Calculated properties

Compound & Space group & Functional & Remark & Result \\
\hline
LiWO2 & C2/c, No. 15 & r2SCAN+U & - & site magnetic moment (max.) 1.29 Bohr magnetons; J_s 0.00 T \\
TiGeO4 & I-4m2, No. 119 & DFT-HSE06 & - & mean atomic volume 10.9 Å³ per atom \\
Zr6NbN8 & P4332 & DFT-r2SCAN & - & heat of formation -1.78 eV atom⁻¹ \\
ScRu2Sb & Fm-3m, No. 225 & DFT-PBEsol & - & shear modulus G 113 GPa; elastic modulus (E) 285 GPa \\
CuCdZnAlTe4 & I-4, No. 82 & an optimally tuned hybrid with spin-orbit coupling & - & calculated energy band gap 1.90 eV \\
AuInSiTe4 & P222, No. 16 & strained cells' stresses (r2SCAN) & - & P-wave modulus (AMSET input) 55 GPa \\
MnV5Cl12 & C2/m & r2SCAN+U+rVV10 & - & ρ_calc 3.11 g/cm³; formation energy ΔE_cp relative to the most competing phases 1 meV atom⁻¹ \\
BaZnO2 & P3121 & DFT-r2SCAN & without LO-TO splitting & highest optical phonon frequency at Γ 628 cm-1 \\
DyYbMg4Cd2 & P-4m2, No. 115 & r2SCAN, at 300 K with vibrations & - & V(300 K) from r2SCAN with phonon contributions 23.80 Å³ per atom \\
AlZrTe & P4/nmm, No. 129 & r2SCAN, for the best-conducting or the mean polarisation & above a zero of ε1 at 1.52 eV that is too damped to count & lowest plasmon resonance energy (max-conductivity or avg. polarization) 17.40 eV \\
Ti4B2C2O & P-3m1 & DFT-PBEsol & - & resistivity of a square wire of width 8 nm at room temperature 26.4 micro-ohm cm \\
Ac2O2Te5 & Cmcm & DFT-r2SCAN & - & lowest plasma energy ħω_p over all polarisations 0.04 eV; principal plasma energy ratio ħω_p,mid/ħω_p,max 0.98; flat-surface solar absorptance 32 %; visible light transmittance of a film 10 nm thick 79 %; plasmonic FOM (−Re ε/Im ε) at 633 nm 7.83; optical reflectance for 633 nm light 69 % \\